Calculated properties

amorphous InGaZnO4 of low density (5.24 g/cm³), Zn atom (bonded to 3 O; to 4 O without the defect; 2.53 Å from the defect) at an O vacancy (charge +2; the missing O was bonded to 1 In and 3 Zn; nearest metals In at 2.2 Å, Zn at 2.3 Å, Zn at 2.4 Å, Zn at 2.5 Å and Ga at 3.6 Å) / DFT (r2SCAN) (remark: such values missed their lab check; a learned potential made the glass; includes a lasting rearrangement of the glass) / QCC C_Q for Zn-67 50.3 MHz / quadrupolar asymmetry parameter η_Q 0.18
amorphous oxide of Ga and Zn in the atomic ratio 1:5, Zn atom (bonded to 3 O; 3.73 Å from the defect) at an O vacancy (charge 0; the missing O was bonded to 4 Zn; nearest metals Zn at 1.4 Å, Zn at 1.9 Å, Zn at 1.9 Å, Ga at 3.3 Å and Zn at 3.5 Å) / LAK on r²SCAN geometries (remark: such values missed their lab check; a learned potential made the glass; the sign means little, as η is near 1) / QCC C_Q for Zn-67 -45.7 MHz
non-crystalline In–Ga–Zn oxide with [In]:[Ga]:[Zn] = 5:1:6, Zn atom (bonded to 4 O; to 5 O without the defect; 3.66 Å from the defect) at interstitial H (charge +1; as a hydroxyl; nearest metals Zn at 2.2 Å, Zn at 2.5 Å, In at 2.6 Å, In at 2.7 Å and Ga at 2.9 Å) / HSE06 on r²SCAN geometries (remark: such values missed their lab check; a learned potential made the glass) / QCC C_Q for Zn-67 22.7 MHz
non-crystalline In–Ga–Zn oxide with [In]:[Ga]:[Zn] = 4:2:3, Zn atom (bonded to 4 O at 1.86 to 2.05 Å), melt-quench model no. 4, without defects / DFT (r2SCAN) (remark: such values missed their lab check; a learned potential made the glass) / QCC C_Q for Zn-67 -23.8 MHz / quadrupolar asymmetry parameter η_Q 0.15
amorphous oxide of In and Zn in the atomic ratio 1:3, Zn atom (bonded to 4 O; 3.77 Å from the defect) at an O vacancy (charge 0; the missing O was bonded to 2 In and 1 Zn; nearest metals Zn at 1.6 Å, In at 1.9 Å, In at 2.3 Å, Zn at 2.7 Å and Zn at 3.1 Å) / DFT (r2SCAN) (remark: such values missed their lab check; a learned potential made the glass; it may ionize in a larger cell) / QCC C_Q for Zn-67 10.0 MHz / quadrupolar asymmetry parameter η_Q 0.77
amorphous In-Ga-Zn oxide (In:Ga:Zn = 5:1:3), Zn atom (bonded to 4 O; 3.73 Å from the defect) at an O vacancy holding one H (charge +1; as H on metal; the missing O was bonded to 2 In, 1 Ga and 1 Zn; nearest metals In at 2.0 Å, In at 2.2 Å, Zn at 2.5 Å, Ga at 2.8 Å and Zn at 3.6 Å) / DFT (r2SCAN) (remark: such values missed their lab check; a learned potential made the glass; the structure isn't a minimum in HSE06) / QCC C_Q for Zn-67 17.9 MHz / quadrupolar asymmetry parameter η_Q 0.87
non-crystalline In–Ga–Zn oxide with [In]:[Ga]:[Zn] = 1:1:4, Zn atom (bonded to 5 O; to 6 O without the defect; 2.62 Å from the defect) at an O vacancy holding one H (charge -1; as H on metal; the missing O was bonded to 1 In and 3 Zn; nearest metals Ga at 1.5 Å, In at 1.8 Å, Zn at 2.5 Å, Zn at 2.6 Å and Zn at 3.3 Å) / HSE06 on r²SCAN geometries (remark: such values missed their lab check; a learned potential made the glass; metals trap two of the electrons, and in HSE06 such forms are almost never as stable as charge +1) / QCC C_Q for Zn-67 20.0 MHz
non-crystalline In–Ga–Zn oxide with [In]:[Ga]:[Zn] = 1:3:6, Zn atom (bonded to 5 O at 1.96 to 2.35 Å), melt-quench model no. 2, without defects / HSE06 on r²SCAN geometries (remark: such values missed their lab check; a learned potential made the glass; the sign means little, as η is near 1) / QCC C_Q for Zn-67 -17.4 MHz
non-crystalline In–Ga–Zn oxide with [In]:[Ga]:[Zn] = 2:3:1, Zn atom (bonded to 4 O; 3.46 Å from the defect) at an O vacancy holding two H (charge +2; as one H on metal and a hydroxyl; the missing O was bonded to 1 In and 2 Ga; nearest metals Ga at 2.0 Å, In at 2.0 Å, Ga at 2.5 Å, Zn at 3.5 Å and Ga at 3.5 Å) / DFT (r2SCAN) (remark: such values missed their lab check; a learned potential made the glass) / QCC C_Q for Zn-67 24.0 MHz / quadrupolar asymmetry parameter η_Q 0.50
non-crystalline In–Ga–Zn oxide with [In]:[Ga]:[Zn] = 2:1:2, Zn atom (bonded to 4 O; 3.69 Å from the defect) at interstitial H (charge -1; as a hydroxyl; nearest metals Zn at 2.6 Å, In at 2.7 Å, In at 2.7 Å, Zn at 2.9 Å and In at 2.9 Å) / HSE06 on r²SCAN geometries (remark: such values missed their lab check; a learned potential made the glass; it may ionize in a larger cell; metals trap two of the electrons, and in HSE06 such forms are almost never as stable as charge +1) / QCC C_Q for Zn-67 -22.9 MHz
amorphous In-Ga-Zn oxide (In:Ga:Zn = 2:2:1), Zn atom (bonded to 4 O at 1.86 to 2.15 Å), defect-free, quenched sample 8 / LAK on r²SCAN geometries (remark: such values missed their lab check; a learned potential made the glass) / QCC C_Q for Zn-67 31.4 MHz
amorphous In-Ga-Zn oxide (In:Ga:Zn = 1:1:2), Zn atom (bonded to 4 O at 1.95 to 2.00 Å), defect-free, quenched sample 6 / LAK on r²SCAN geometries (remark: such values missed their lab check; a learned potential made the glass) / QCC C_Q for Zn-67 -6.0 MHz
amorphous In-Ga-Zn oxide (In:Ga:Zn = 2:1:1), Zn atom (bonded to 4 O at 1.93 to 2.02 Å), defect-free, quenched sample 5 / r²SCAN with semicore states (remark: such values missed their lab check; a learned potential made the glass) / QCC C_Q for Zn-67 -19.3 MHz
amorphous In-Zn oxide (In:Zn = 1:2), Zn atom (bonded to 4 O at 1.95 to 2.00 Å) (the higher in coupling of 2 such), defect-free, quenched sample 1 / r²SCAN with semicore states (remark: such values missed their lab check; a learned potential made the glass; the sign means little, as η is near 1) / QCC C_Q for Zn-67 11.2 MHz
amorphous oxide of In and Zn in the atomic ratio 1:1, Zn atom (bonded to 4 O; 3.79 Å from the defect) at an O vacancy holding two H (charge 0; as two H on metals; the missing O was bonded to 4 In; nearest metals In at 2.1 Å, In at 2.2 Å, In at 2.2 Å, In at 2.3 Å and Zn at 3.5 Å) / DFT (r2SCAN) (remark: such values missed their lab check; a learned potential made the glass) / QCC C_Q for Zn-67 16.9 MHz / quadrupolar asymmetry parameter η_Q 0.31
amorphous oxide of In and Zn in the atomic ratio 1:5, Zn atom (bonded to 4 O; 3.55 Å from the defect) at interstitial H (charge -1; as H on metal; nearest metals Zn at 1.7 Å, Zn at 1.7 Å, In at 2.7 Å, In at 3.0 Å and Zn at 3.0 Å) / DFT (r2SCAN) (remark: such values missed their lab check; a learned potential made the glass; usually not the lowest form at this charge; the sign means little, as η is near 1) / QCC C_Q for Zn-67 -18.5 MHz / quadrupolar asymmetry parameter η_Q 0.90
non-crystalline In–Ga–Zn oxide with [In]:[Ga]:[Zn] = 3:1:1, Zn atom (bonded to 4 O; 1.84 Å from the defect) at an O vacancy (charge 0; the missing O was bonded to 2 In and 1 Zn; nearest metals In at 1.7 Å, Zn at 1.8 Å, In at 1.9 Å, In at 3.3 Å and Zn at 3.3 Å) / DFT (r2SCAN) (remark: such values missed their lab check; a learned potential made the glass; it may ionize in a larger cell; includes a lasting rearrangement of the glass) / QCC C_Q for Zn-67 24.1 MHz / quadrupolar asymmetry parameter η_Q 0.50
amorphous oxide of Ga and Zn in the atomic ratio 1:1, Zn atom (bonded to 5 O; 3.09 Å from the defect) at an O vacancy holding one H (charge +1; as H on metal; the missing O was bonded to 3 Ga; nearest metals Ga at 1.7 Å, Ga at 2.0 Å, Ga at 2.7 Å, Zn at 3.2 Å and Zn at 3.2 Å) / DFT (r2SCAN) (remark: such values missed their lab check; a learned potential made the glass) / QCC C_Q for Zn-67 13.1 MHz / quadrupolar asymmetry parameter η_Q 0.14
non-crystalline In–Ga–Zn oxide with [In]:[Ga]:[Zn] = 2:1:3, Zn atom (bonded to 4 O and 1 H; to 4 O without the defect; 2.04 Å from the defect) at an O vacancy holding two H (charge 0; as two H on metals; the missing O was bonded to 1 In and 2 Zn; nearest metals Zn at 2.2 Å, In at 2.2 Å, Zn at 2.4 Å, In at 2.9 Å and Zn at 3.2 Å) / LAK on r²SCAN geometries (remark: such values missed their lab check; a learned potential made the glass; the sign means little, as η is near 1) / QCC C_Q for Zn-67 15.9 MHz